Crystal & Symmetry & System & measured & Theory & Remark & Result \\
\hline
ordered Zr0.5Ti0.5N & Cmmm & Ti-site Sn (Sn_Ti) (site 2 of 2), 12.5% Sn doping & - & r2SCAN & - & N(E) within ~0.4 eV of E_F 0.383 states/eV per atom \\
ordered Cd0.5Mg0.5S & P3m1 & (11-20) face, 8.2 Å thin film & - & PBEsol & - & E_vac − E_CBM 3.88 eV \\
rock-salt indium phosphide & Fm-3m & - & - & r2SCAN & doubtful & N(E) within ~0.4 eV of E_F 0.439 states/eV per atom \\
Mg2GeO4 & P-3m1 & P substituting for O (site 1 of 2), 1 in 16 & - & HSE06@PBE & - & calculated E_LUMO − E_HOMO 1.100 eV; M_tot per cell 1 μB; highest spin magnetic moment among all atomic sites 0.257 μB \\
ScInN2 & Pmmn & - & - & PET-OMat-S (machine-learned potential) & - & enthalpy of formation -0.82 eV per atom \\
Ta2Nb3N5 & P-6m2 & neutral N vacancy (site 1 of 3), 40-atom cell, from the pure elements & - & PBE & - & formation energy E_f 4.48 eV \\
NiCuAl & Imm2 & (010) face, 9.8 Å thin film & - & PBEsol & - & workfunction 4.60 eV \\
ordered In1.5Al0.5S3 & R3 & - & - & r2SCAN & - & conduction-band effective mass 0.13 mₑ \\
AuTlSe2 & I-4m2 & - & - & PET-MAD-S 1.6 (machine-learned potential) & - & enthalpy of formation 0.01 eV per atom \\
HfSnO4 & P-421m & neutral Hf vacancy, 48-atom cell, from the pure elements & - & r2SCAN & doubtful: it includes the strain energy of another functional's geometry & formation energy E_f 18.94 eV \\
rhombohedral tungsten disulfide & - & neutral S self-interstitial (S_i), 36-atom simulation cell & - & PBE+D3(BJ) & - & maximum displacement of a host atom from its unrelaxed position 0.805 Å \\
RuIr & P4/mmm & (110) face, 7.7 Å thin film & - & PBE & - & N(E) within ~0.2 eV of E_F 1.296 states/eV per atom \\
germanium dioxide (GeO2) & P6_3/mmc & - & GeO2 (phase not stated): formation enthalpy = -538 kJ/mol (298 K) & rSCAN & doubtful: it includes the strain energy of another functional's geometry & enthalpy of formation -1.61 eV per atom \\
TiTaNbC3 & I4mm & neutral missing C atom (v_C) (next to 1 Nb, 1 Ta and 4 Ti), 30-atom simulation cell & - & PBE & - & N(E) within ~0.4 eV of E_F 0.343 states/eV per atom \\
ordered SnS1.5Se0.5 & Pm & free-standing 2D crystal, 2-layer slab & - & PBE+D3(BJ) & - & E_vac − E_CBM 5.22 eV \\
Si7C & P-43m & - & - & optB88-vdW & - & V/N 17.6 Å^3/atom \\